Fr4ZnAsP (R3m, #160) by DSH -> calculated bandgap 1.4 eV